Calculated properties

SrMnCdP (P4/nmm)
functional: HSE06
formation energy: -0.59 eV/atom